Computed values

S at the coincidence boundary between Ru (0001) and WC-prototype TaN (0001) terminated by N, substitutional solute on the Ru sublattice at 1.0 Å from the interfacial plane, 1.01 nm² per solute, 16:13 supercell matching, rotation 13.9°, in-plane strain in TaN of 2.2% and 2.2% by r2SCAN meta-GGA (remark: not checked against measurements; an idealized interface, with no sites tried inside the TaN) -> segregation energy from a substitutional site in bulk Ru (negative if bound) -0.63 eV